Calculated properties

Mg2GeSiN4 (Pmn21) by strained cells' stresses (r2SCAN) => longitudinal elastic stiffness given to AMSET 301 GPa
InZnAgTe₃ (C222₁), temperature: 600, bands: hse06, carriers: electrons, doping: 19 by strained cells' stresses (r2SCAN+rVV10) => longitudinal elastic stiffness given to AMSET 69 GPa